crystal  symmetry  case  theory  remark  theoretical energy band gap [eV]  measured
Ni2GeO4  Fd-3m  at 5 GPa  TASK  -  2.22  -
ilmenite CdSnO3  R-3  +1.2% uniaxial strain along [1-100]  evGW@r2SCAN  -  2.98  unstrained CdSnO3 (ilmenite, R-3): band gap = 3.07 eV
Y2Sc2InN5  Immm  -  GGA-PBEsol  -  0.49  -
zirconium palladium nickel phosphide Zr3PdNi3P4  Pm, no. 6  on the lattice of Zr3PdNi3As4  r²SCAN  -  0.00  -
PoSe2  R-3m, no. 166  -  revM06  -  1.97  -
P2O2Te  I4/mmm, no. 139  -  HSE12  -  0.00  -
Sr4Pt3P  Pmm2  -  HSE  -  0.00  -
Ca2AsH  P4/nmm, no. 129  on the lattice of Ca2SbH  rSCAN  -  1.14  -
Y8C2BiPb3  Amm2, no. 38  +0.8% biaxial strain in the (001) plane  HSE  -  0.00  -
V6NiBi2 intermetallic  P-62m, no. 189  on the lattice of Ti6NiBi2  BEEF-vdW  -  0.00  -
Bi3O4At  P4/mmm, no. 123  -  LC-ωPBE  -  6.07  -
Rh5PtNi4 intermetallic  P3m1, no. 156  -3.6% uniaxial strain along [0001], other dimensions held  r²SCAN  -  0.00  -
LaSeCl  Pnma, no. 62  -  HSE  -  2.13  -
Ni4Pd3  I4/mmm  -  r²SCAN  -  0.00  -
ordered Cs0.5K0.5NbO3  Amm2, no. 38  on the lattice of RbKNb2O6  SCAN0  -  4.81  -
La5Ga4 intermetallic  C2/m, no. 12  -  HSE  -  0.00  -
Mn4Ni5 intermetallic  I4/mmm, no. 139  +3% biaxial strain in the (001) plane, other dimensions held  PBEsol+DMFT  not the ground state  0.00  -
C4H8N12O6  P21/c, no. 14  -  HSE06+D3(BJ)  -  3.15  -
ordered PtSe1.6Te0.4  P3m1, no. 156  -  HSE12  -  0.00  -
ordered Mg2PBr0.5Cl0.5  I-4, no. 82  -  HSE  -  2.66  -
VSn3S7Te  P3m1  -  LDA  -  0.00  -
Ga6P2AsSb3  P3m1  +1% biaxial strain in the (0001) plane  GGA-PBEsol  -  0.00  -
Ni3Pd3InSn intermetallic  Pm, no. 6  -1% biaxial strain in the (010) plane  PBEsol+DMFT  -  0.00  -
Pd7Cd  Fm-3m  -  vdW-DF3-opt1  -  0.00  -